Q: What does rMS-RPBEl give for Zr2Fe8SiGe3 (Amm2) (remark: doubtful: it includes the strain energy of another functional's geometry)?
A: The mixing enthalpy with respect to P42/mnm ZrFe4Si2 and P42/mnm ZrFe4Ge2 is -0.719 meV atom⁻¹.